{"compound": "HoAsSe", "space_group": "Pnma", "method": "r2SCAN meta-GGA", "nearest neighbours (As–As) [Å]": 2.56, "nearest neighbours (Ho–Se) [Å]": 2.87}
{"compound": "NaClO4·H2O", "space_group": "C2/c", "method": "r2SCAN meta-GGA", "mean electron effective mass [m_e]": 0.60}
{"compound": "La6AsP3S2", "space_group": "C2/m", "method": "r²SCAN+rVV10", "plasma frequency [eV]": 3.64, "rms Fermi velocity [×10⁵ m/s]": 6.86, "resistivity times mean free path [×10⁻¹⁶ Ω m²]": 26.4, "lowest plasma frequency [eV]": 3.57, "highest plasma frequency [eV]": 3.74, "resistivity times mean free path along best axis [×10⁻¹⁶ Ω m²]": 25.8}
{"compound": "Ca-Mg-Pt-Ga compound CaMgPtGa", "space_group": "Cmc21", "method": "r2SCAN meta-GGA", "states at the Fermi level per eV per atom of its element (Ca 3d)": 0.32, "states at the Fermi level per eV per atom of its element (Pt 5d)": 0.18, "states at the Fermi level per eV per atom of its element (Ga 4s)": 0.040, "states at the Fermi level per eV per atom of its element (Ga 4p)": 0.65}
{"compound": "Au2MnGe (gold manganese germanide)", "space_group": "Pmma", "method": "r2SCAN meta-GGA", "field gradient Vzz (Mn) [×10²¹ V/m²]": -0.55, "field gradient's asymmetry (Mn)": 0.91, "quadrupole coupling size (Mn) [MHz]": 4.38, "highest NQR line (Mn) [MHz]": 1.18, "field gradient Vzz (Ge) [×10²¹ V/m²]": -6.26, "field gradient's asymmetry (Ge)": 0.88}
{"compound": "Ni3O2(BO3)", "space_group": "P2/m", "method": "HSE06 hybrid DFT", "calculated band gap [eV]": 0.0}
{"compound": "LiTl2SnBr6 (lithium thallium tin bromide)", "space_group": "P21/c", "system": "119Sn Mössbauer spectrum", "method": "r²SCAN+rVV10", "isomer shift against CaSnO3 or SnO2 (Sn) [mm/s]": 2.84, "quadrupole splitting (Sn) [mm/s]": 0.09, "field gradient Vzz (Sn) [×10²¹ V/m²]": -0.95, "field gradient's asymmetry (Sn)": 0.75}
{"compound": "Cs3V2Cl9 (cesium vanadium chloride)", "space_group": "P63/mmc", "method": "r²SCAN+U+rVV10", "Curie Weiss temperature [K]": -0.83}